Simulation summary

| Compound | Symmetry | System | Functional | γ_surf [J m-2] |
|---|---|---|---|---|
| Zr₄CSb₂As | P3̄m1 | (112̄0) surface plane, 5.4 Å thick film | r2SCAN meta-GGA | 1.46 |